DFT results

[DFT-r2SCAN] V5MoRu4 (P4/mmm): unscreened free-carrier plasma energy ħω_p = 4.83 eV, minimum unscreened ħω_p over polarizations = 4.08 eV, ħω of the lowest plasmon = 10.95 eV, total solar absorptance of an opaque surface = 36 %, luminous transmittance of a 10 nm thick film = 11 %, width of the photon-energy range with hyperbolic dispersion = 0.00 eV
[DFT-r2SCAN] Pd-Pt-In compound PdPt₃In (#62): unscreened free-carrier plasma energy ħω_p = 3.35 eV, minimum unscreened ħω_p over polarizations = 2.85 eV, ħω of the lowest plasmon = 22.46 eV, −Re(ε)/Im(ε) at a wavelength of 633 nm = 0.31, total solar absorptance of an opaque surface = 33 %, luminous transmittance of a 10 nm thick film = 19 %
[DFT-r2SCAN] C15 CaPt₂: unscreened free-carrier plasma energy ħω_p = 4.89 eV, −Re(ε)/Im(ε) at a wavelength of 633 nm = 0.39, total solar absorptance of an opaque surface = 37 %, luminous transmittance of a 10 nm thick film = 28 %, average interband ε₂ between 800 and 2500 nm = 32
[DFT-r2SCAN] La-Ga-Al compound LaGaAl (#62): unscreened free-carrier plasma energy ħω_p = 2.50 eV, minimum unscreened ħω_p over polarizations = 2.25 eV, ħω of the lowest plasmon = 13.03 eV, total solar absorptance of an opaque surface = 42 %, luminous transmittance of a 10 nm thick film = 20 %, width of the photon-energy range with hyperbolic dispersion = 0.00 eV
[DFT-r2SCAN] La₂MgPt₃Si₄ (lanthanum magnesium platinum silicide) (#115): unscreened free-carrier plasma energy ħω_p = 4.51 eV, minimum unscreened ħω_p over polarizations = 2.74 eV, ħω of the lowest plasmon = 15.82 eV, total solar absorptance of an opaque surface = 47 %, luminous transmittance of a 10 nm thick film = 32 %, width of the photon-energy range with hyperbolic dispersion = 0.00 eV
[DFT-r2SCAN] AgAu8Zn6 (R-3): unscreened free-carrier plasma energy ħω_p = 5.53 eV, minimum unscreened ħω_p over polarizations = 5.22 eV, −Re(ε)/Im(ε) at a wavelength of 633 nm = 1.5, total solar absorptance of an opaque surface = 22 %, luminous transmittance of a 10 nm thick film = 28 %, width of the photon-energy range with hyperbolic dispersion = 0.00 eV
[DFT-r2SCAN] Ti₂AlSi₂ (titanium aluminum silicide) (#127): unscreened free-carrier plasma energy ħω_p = 3.06 eV, minimum unscreened ħω_p over polarizations = 3.01 eV, ħω of the lowest plasmon = 18.31 eV, total solar absorptance of an opaque surface = 48 %, luminous transmittance of a 10 nm thick film = 18 %, width of the photon-energy range with hyperbolic dispersion = 0.00 eV
[DFT-r2SCAN] Ca-Ag-Ga compound CaAgGa (#62): unscreened free-carrier plasma energy ħω_p = 4.08 eV, minimum unscreened ħω_p over polarizations = 3.38 eV, ħω of the lowest plasmon = 11.93 eV, −Re(ε)/Im(ε) at a wavelength of 633 nm = 0.24, total solar absorptance of an opaque surface = 36 %, luminous transmittance of a 10 nm thick film = 25 %
[DFT-r2SCAN] Sc₆GeAs₂S₃ (#12): unscreened free-carrier plasma energy ħω_p = 4.25 eV, minimum unscreened ħω_p over polarizations = 4.19 eV, ħω of the lowest plasmon = 18.09 eV, total solar absorptance of an opaque surface = 59 %, luminous transmittance of a 10 nm thick film = 41 %, width of the photon-energy range with hyperbolic dispersion = 0.00 eV
[DFT-r2SCAN] Nb-Zn-Al compound NbZnAl₂ (#119): unscreened free-carrier plasma energy ħω_p = 4.25 eV, minimum unscreened ħω_p over polarizations = 4.19 eV, ħω of the lowest plasmon = 17.11 eV, total solar absorptance of an opaque surface = 53 %, luminous transmittance of a 10 nm thick film = 30 %, width of the photon-energy range with hyperbolic dispersion = 0.00 eV
[DFT-r2SCAN] NiRu₃As₈ (nickel ruthenium arsenide) (#10): unscreened free-carrier plasma energy ħω_p = 2.44 eV, minimum unscreened ħω_p over polarizations = 1.63 eV, ħω of the lowest plasmon = 21.45 eV, total solar absorptance of an opaque surface = 55 %, luminous transmittance of a 10 nm thick film = 24 %, width of the photon-energy range with hyperbolic dispersion = 0.00 eV
[DFT-r2SCAN] Pd-Pt-Zn compound Pd₄Pt₂Zn (#12): unscreened free-carrier plasma energy ħω_p = 3.88 eV, minimum unscreened ħω_p over polarizations = 3.56 eV, −Re(ε)/Im(ε) at a wavelength of 633 nm = 0.85, total solar absorptance of an opaque surface = 26 %, luminous transmittance of a 10 nm thick film = 21 %, width of the photon-energy range with hyperbolic dispersion = 0.00 eV
[DFT-r2SCAN] Ca-Au-Ga compound CaAu₂Ga₆ (#123): unscreened free-carrier plasma energy ħω_p = 7.45 eV, minimum unscreened ħω_p over polarizations = 4.63 eV, ħω of the lowest plasmon = 13.09 eV, −Re(ε)/Im(ε) at a wavelength of 633 nm = 0.98, total solar absorptance of an opaque surface = 18 %, luminous transmittance of a 10 nm thick film = 12 %
[DFT-r2SCAN] Zr2IrAl3 (P63/mmc): unscreened free-carrier plasma energy ħω_p = 3.15 eV, minimum unscreened ħω_p over polarizations = 2.21 eV, ħω of the lowest plasmon = 18.11 eV, total solar absorptance of an opaque surface = 46 %, luminous transmittance of a 10 nm thick film = 25 %, width of the photon-energy range with hyperbolic dispersion = 0.00 eV
[DFT-r2SCAN] Sc-Ta-Ir compound Sc₅TaIr₆ (#71): unscreened free-carrier plasma energy ħω_p = 4.62 eV, minimum unscreened ħω_p over polarizations = 2.37 eV, ħω of the lowest plasmon = 13.38 eV, −Re(ε)/Im(ε) at a wavelength of 633 nm = 0.11, total solar absorptance of an opaque surface = 42 %, luminous transmittance of a 10 nm thick film = 29 %
[r2SCAN+rVV10] TiTaF (Cm): unscreened free-carrier plasma energy ħω_p = 3.62 eV, minimum unscreened ħω_p over polarizations = 0.15 eV, ħω of the lowest plasmon = 13.05 eV, total solar absorptance of an opaque surface = 48 %, luminous transmittance of a 10 nm thick film = 28 %, width of the photon-energy range with hyperbolic dispersion = 0.28 eV
[DFT-r2SCAN] La-Sc-Pt-Ga compound LaScPt₂Ga (#119): unscreened free-carrier plasma energy ħω_p = 3.62 eV, minimum unscreened ħω_p over polarizations = 2.42 eV, ħω of the lowest plasmon = 13.11 eV, −Re(ε)/Im(ε) at a wavelength of 633 nm = 0.15, total solar absorptance of an opaque surface = 44 %, luminous transmittance of a 10 nm thick film = 36 %
[DFT-r2SCAN] Nb₂B (niobium boride) (#140): unscreened free-carrier plasma energy ħω_p = 4.54 eV, minimum unscreened ħω_p over polarizations = 4.07 eV, ħω of the lowest plasmon = 21.67 eV, total solar absorptance of an opaque surface = 40 %, luminous transmittance of a 10 nm thick film = 16 %, width of the photon-energy range with hyperbolic dispersion = 0.00 eV
[DFT-r2SCAN] Mn-Rh-Ir compound MnRh₄Ir (#65): unscreened free-carrier plasma energy ħω_p = 5.67 eV, minimum unscreened ħω_p over polarizations = 4.63 eV, ħω of the lowest plasmon = 9.12 eV, −Re(ε)/Im(ε) at a wavelength of 633 nm = 0.57, total solar absorptance of an opaque surface = 24 %, luminous transmittance of a 10 nm thick film = 10 %
[DFT-r2SCAN] Ba-Pt-Ag-In compound Ba₂Pt₄AgIn₃ (#115): unscreened free-carrier plasma energy ħω_p = 4.18 eV, minimum unscreened ħω_p over polarizations = 2.89 eV, ħω of the lowest plasmon = 10.33 eV, −Re(ε)/Im(ε) at a wavelength of 633 nm = 0.51, total solar absorptance of an opaque surface = 39 %, luminous transmittance of a 10 nm thick film = 38 %
[DFT-r2SCAN] Mg-In compound Mg₈In₃ (#12): unscreened free-carrier plasma energy ħω_p = 6.88 eV, minimum unscreened ħω_p over polarizations = 6.50 eV, ħω of the lowest plasmon = 11.34 eV, −Re(ε)/Im(ε) at a wavelength of 633 nm = 1.8, total solar absorptance of an opaque surface = 14 %, luminous transmittance of a 10 nm thick film = 17 %
[DFT-r2SCAN] Ca2Ir3ZnSi4 (P-4m2): unscreened free-carrier plasma energy ħω_p = 4.52 eV, minimum unscreened ħω_p over polarizations = 3.23 eV, ħω of the lowest plasmon = 18.09 eV, −Re(ε)/Im(ε) at a wavelength of 633 nm = 1.0, total solar absorptance of an opaque surface = 34 %, luminous transmittance of a 10 nm thick film = 41 %
[DFT-r2SCAN] ScZr₃N (scandium zirconium nitride) (#221): unscreened free-carrier plasma energy ħω_p = 3.41 eV, ħω of the lowest plasmon = 6.83 eV, total solar absorptance of an opaque surface = 44 %, luminous transmittance of a 10 nm thick film = 30 %, average interband ε₂ between 800 and 2500 nm = 34
[DFT-r2SCAN] Y₃ScP₄ (yttrium scandium phosphide) (#13): unscreened free-carrier plasma energy ħω_p = 1.94 eV, ħω of the lowest plasmon = 16.61 eV, total solar absorptance of an opaque surface = 62 %, luminous transmittance of a 10 nm thick film = 38 %, width of the photon-energy range with hyperbolic dispersion = 0.00 eV, average interband ε₂ between 800 and 2500 nm = 6.7
[DFT-r2SCAN] CoPt (I41/amd): unscreened free-carrier plasma energy ħω_p = 6.12 eV, minimum unscreened ħω_p over polarizations = 5.91 eV, −Re(ε)/Im(ε) at a wavelength of 633 nm = 0.35, total solar absorptance of an opaque surface = 31 %, luminous transmittance of a 10 nm thick film = 17 %, width of the photon-energy range with hyperbolic dispersion = 0.00 eV
[DFT-r2SCAN] YPd15In4 (P4/mmm): unscreened free-carrier plasma energy ħω_p = 3.80 eV, minimum unscreened ħω_p over polarizations = 2.82 eV, −Re(ε)/Im(ε) at a wavelength of 633 nm = 0.19, total solar absorptance of an opaque surface = 39 %, luminous transmittance of a 10 nm thick film = 21 %, width of the photon-energy range with hyperbolic dispersion = 0.00 eV
[DFT-r2SCAN] MnCo2 (Cmcm): unscreened free-carrier plasma energy ħω_p = 5.31 eV, minimum unscreened ħω_p over polarizations = 4.93 eV, ħω of the lowest plasmon = 15.83 eV, total solar absorptance of an opaque surface = 41 %, luminous transmittance of a 10 nm thick film = 22 %, width of the photon-energy range with hyperbolic dispersion = 0.00 eV
[DFT-r2SCAN] Lu₄B₃C₄ (#2): unscreened free-carrier plasma energy ħω_p = 3.52 eV, minimum unscreened ħω_p over polarizations = 2.24 eV, ħω of the lowest plasmon = 18.86 eV, total solar absorptance of an opaque surface = 59 %, luminous transmittance of a 10 nm thick film = 46 %, width of the photon-energy range with hyperbolic dispersion = 0.00 eV
[DFT-r2SCAN] Sc-Ni-Cu-Ga compound Sc₄Ni₂CuGa (#166): unscreened free-carrier plasma energy ħω_p = 4.16 eV, minimum unscreened ħω_p over polarizations = 4.07 eV, ħω of the lowest plasmon = 13.60 eV, total solar absorptance of an opaque surface = 43 %, luminous transmittance of a 10 nm thick film = 40 %, width of the photon-energy range with hyperbolic dispersion = 0.00 eV
[DFT-r2SCAN] ZrMn₆Ge₆ (zirconium manganese germanide) (#191): unscreened free-carrier plasma energy ħω_p = 1.63 eV, minimum unscreened ħω_p over polarizations = 1.47 eV, ħω of the lowest plasmon = 19.16 eV, total solar absorptance of an opaque surface = 45 %, luminous transmittance of a 10 nm thick film = 23 %, width of the photon-energy range with hyperbolic dispersion = 0.00 eV
[DFT-r2SCAN] Sr-Rh-Cu-Sn compound Sr₂Rh₃CuSn₄ (#115): unscreened free-carrier plasma energy ħω_p = 4.26 eV, minimum unscreened ħω_p over polarizations = 2.72 eV, ħω of the lowest plasmon = 11.85 eV, −Re(ε)/Im(ε) at a wavelength of 633 nm = 0.56, total solar absorptance of an opaque surface = 36 %, luminous transmittance of a 10 nm thick film = 42 %
[DFT-r2SCAN] Nb-Fe-Co compound Nb₂FeCo₉ (#123): unscreened free-carrier plasma energy ħω_p = 3.44 eV, minimum unscreened ħω_p over polarizations = 2.76 eV, ħω of the lowest plasmon = 15.94 eV, −Re(ε)/Im(ε) at a wavelength of 633 nm = 0.02, total solar absorptance of an opaque surface = 36 %, luminous transmittance of a 10 nm thick film = 11 %